DFT results

compound; space group; case; theory; remark; total magnetic moment per cell [μB]; maximum site-projected spin moment [μB]
O3-NaCoO2; R-3m; Cl substituting for O, 25% Cl; DFT (PBE); doubtful: the run may have ended in a false, metastable or unconverged electronic or spin state; 7; 2.788